Formula; Space group; System; Theory; Remark; Initial-state Be 1s binding-energy shift from the perfect crystal (mean over 2 atoms 1.2 Å from the defect's centre) [eV]; Initial-state Be 1s binding-energy shift from the perfect crystal (one atom 1.6 Å from the defect's centre) [eV]; Initial-state Be 1s binding-energy shift from the perfect crystal (one atom 1.7 Å from the defect's centre) [eV]; Initial-state Be 1s binding-energy shift from the perfect crystal (one atom 2.1 Å from the defect's centre) [eV]
wurtzite BeO; P63mc; oxygen vacancy (V_O), in the q = -2 charge state; r2SCAN; such values missed their lab check, which had only other elements; -1.57; -1.23; -2.23; -2.59